{"compound": "chalcopyrite CdSb2Sn", "system": "silver in an interstitial position (Ag_i)", "method": "a hydrogen-like model (on r2SCAN+rVV10's band mass)", "remark": "a hydrogen-like estimate", "defect donor level below the conduction band edge [eV]": 0.00, "deepest defect energy level (above the VBM or below the CBM, whichever is closer) [eV]": 0.00}
{"compound": "ScRu2Sb", "space_group": "Fm-3m", "method": "r²SCAN", "formation energy [eV per atom]": -0.7}